Computed values

compound & symmetry & case & method & remark & result \\
\hline
monoclinic Al$_7$GaN$_8$ & Cm & Ag$_{\mathrm{i}}$, an ordered alloy & r2SCAN meta-GGA & - & Bader charge of the Ag atom (defect charge +2) 0.27 e; Bader charge of the Ag atom (defect charge +1) 0.12 e; Bader charge of the Ag atom (defect charge -1) 0.10 e \\
PbZrO3 & Pbam & Ag on Zr's site & r2SCAN meta-GGA & this charge state isn't settled & Bader charge of the Ag atom (defect charge -1) 1.22 e \\
rhombohedral antimony telluride & - & Ag$_{\mathrm{Sb}}$ & r2SCAN+rVV10 & - & Bader charge of the Ag atom (defect charge -2) 0.17 e \\